Computed values

| Formula | Symmetry | System | Functional | Remark | Result |
|---|---|---|---|---|---|
| amorphous In-Ga oxide (In:Ga = 3:1) | - | In atom (neighbours O at 2.09, 2.14, 2.20, 2.28 and 2.51 Å; H at 1.86 Å; nearest metal In at 3.06 Å; 1.86 Å from the defect) at an O vacancy holding one H (charge +1; as H on metal; the missing O was bonded to 3 In and 1 Ga; nearest metals In at 2.0 Å, In at 2.4 Å, Ga at 2.5 Å, In at 2.6 Å and In at 2.8 Å) | r2SCAN | such values missed their lab check, which had only other elements; a learned potential made the glass; includes a lasting rearrangement of the glass | C_Q (e²qQ/h) of ¹¹⁵In 231 MHz; EFG asymmetry parameter η 0.55 |
| beta-Ga2O3 | C2/m | Al_Ga–Fe_Ga, charge +1, spin 2, on the Ga site with 6 O at a mean 2.00 Å and the Ga site with 6 O at a mean 2.00 Å, about C1 symmetry, nucleus: O with 1 Fe at 1.86 Å, 1 Ga at 1.90 Å and 1 Al at 1.99 Å, 1.86 Å from the atom with the most spin | r²SCAN on HSE06 geometries | the ground state is unsure; in a test radical the isotropic part was over 25% off the all-electron value | ¹⁷O isotropic hyperfine coupling constant -9.95 MHz; anisotropic ¹⁷O hyperfine coupling constant b (A∥ = a + 2b) 2.67 MHz |
| interstitial Cl in a-InGaZnO4 at a reduced density of 5.24 g/cm³ | - | charge -1, as a chloride ion, with Cl bonded to Zn at 2.52 Å, In at 2.70 Å, In at 2.87 Å | r2SCAN | a learned potential made the glass | highest harmonic wavenumber of the defect with the host atoms frozen 213 1/cm; net atomic charge of that Cl from Bader analysis -0.70 e |
| polar orthorhombic (Pca21) ZrO2 with Ce on 12.5% of the cation sites | - | clamped to the polar phase's (001) plane at 0% biaxial strain, in its own lowest orientation, one quasi-random Zr28Ce4O64 cell | PBEsol | not checked against measurements | shortest axis of the pseudocubic unit cell 5.102 angstrom; length of the middle pseudocubic axis 5.129 angstrom; length of the longest pseudocubic cell edge 5.290 angstrom |
| the reaction Ir(CH2CHCH2)3* → Ir(CH2CHCH2)2(CH2CHCH)* + H* on Ir(111) precovered with 3.7 NH per nm² | - | 1.61 nm² cell | rev-vdW-DF2 | this method missed its lab check on clean surfaces' barriers; counts from the reactant's rearranged layer; the top may be too high, as its layer is in a higher form than the reactant's; the search may have missed a lower arrangement of the layer; the barrier may be far too high, as the top wasn't joined to the reactant; the barrier may be too low, as DFT didn't follow the whole path; any barrier to entering the layer is left out; no saddle, as the path falls straight to the products | apparent activation energy along the proposed path, relative to the reactant in the gas phase -0.07 eV |
| amorphous In-Zn oxide (In:Zn = 1:3) | - | O atom (bonded to 2 In and 2 Zn; 2.99 Å from the defect) at an O vacancy holding one H (charge -1; as H on metal; the missing O was bonded to 3 In and 1 Zn; nearest metals In at 1.6 Å, In at 2.0 Å, Zn at 2.3 Å, In at 2.7 Å and In at 3.6 Å) | r2SCAN | such values missed their lab check; a learned potential made the glass; it may ionize in a larger cell; metals trap two of the electrons, and in HSE06 such forms are almost never as stable as charge +1 | oxygen-17 quadrupolar coupling C_Q 2.73 MHz; EFG asymmetry parameter η 0.25 |
| OH-terminated α-cristobalite SiO2(101) with 4.9 single Si-OH groups per nm² | - | band of the O-H stretch of hydrogen-bonded OH bonded to Si (2 modes per cell) at the reacting site after the step Hf-O-H* + SiH(NMe2)3 → Hf-O-SiH(NMe2)2* + HNMe2 (earlier: HfCl4 binds at O-H and loses Cl as HCl, then H2O replaces the grafted group's Cl with OH, releasing HCl (three times)), 1.6 nm² supercell | r²SCAN+rVV10 | the product may have lower forms | average bond length for the stretching mode 0.990 angstrom; axial component of the bond's Cartesian interatomic force constant 36.4 eV/Å²; H···O hydrogen bond distance 1.67 angstrom |
| pristine Ru(0001) slab | - | band of the in-plane vibration of H bonded to three Ru (2 modes per cell) at the reacting site after the step Et* → CH2=CH2* + H* (earlier: Et is adsorbed alone), 1.0 nm² supercell | r²SCAN+rVV10 | such values missed their lab check in r2SCAN+rVV10; the product may have lower forms | harmonic band position averaged over modes with intensities as weights 865 1/cm; harmonic band position after H → D exchange 613 1/cm |
| Al7BN8 | Cm | Re on B's site, an ordered alloy | r²SCAN with HSE06 band edges | spin-orbit coupling matters here, and is left out; less sure for a partly filled d or f shell; the host's gap may be too narrow | E(-1/-2) - E_VBM 4.58 eV; E_CBM - E(-1/-2) 0.51 eV |
| Al(CH3)2 adsorbed on Al-terminated γ-TiAl(110) precovered with 4.4 N(CH3)2 per nm² | - | 1.37 nm² cell | rev-vdW-DF2 | the layer rearranges into a higher form than its reference, and a lower one may exist | Bader net charge Q_ads 0.25 e; adsorption-induced work function change 0.26 eV; maximum harmonic vibrational wavenumber of the adsorbate 3042 1/cm |
| reaction Zr(cyclo[C(CH2)CHCHCHCH])(CH3O)(MeCp)(CH3)* → Zr(CH3O)(MeCp)(CH3)* + cyclo[C(CH2)CHCHCHCH]* on Al-terminated D023-ZrAl3(110) | - | - | optB88-vdW//rev-vdW-DF2 | this method puts whole depositions too far uphill | ΔE of reaction with adsorbates at infinite separation -0.23 eV |
| rhombohedral Bi2Te3 | R-3m | Co_i defect | r²SCAN+rVV10 with HSE06 band edges | a lower state may be missing; a charge may not be stable; such peaks were too low in GaN; this method missed its lab check on levels | luminescence band maximum for radiative capture of an electron by the defect with charge +2 0.33 eV |